Calculations on BaCaPt (space group #129) with r2SCAN yield a formation energy from the elements of -0.72 eV atom⁻¹.
With r2SCAN+rVV10, we obtain for ScSiTe<sub>3</sub> (space group #162) a hole effective mass (harmonic mean over directions) of 0.301 m_0.